Crystal	Case	Functional	Remark	Arrhenius parameter Ea for the rate constant from the adsorbed state at 250 °C [eV]	log10[k(250 °C)/s⁻¹] for the adsorbed precursor state reacting	log10 kr (reverse reaction, kr in s⁻¹) at 250 °C	log10 of the reaction probability at 250 °C
methylated a-SiO2 representing SiOCH, with surface densities of 2.8 nm⁻² for Si-CH3 and 1.4 nm⁻² for OH	reaction OH* + nPrCOOH → C4H7O2* + H2O (nPrCOOH = butanoic acid), lateral cell area 1.45 nm², under 10 Pa of gas	transition-state theory on HSE06-D3(BJ)//r2SCAN+rVV10	r2SCAN+rVV10 missed its lab check on sticking probabilities; one patch of a glass that a learned potential made; the slab may have a lower form	0.79	4.5	8.1	-4.8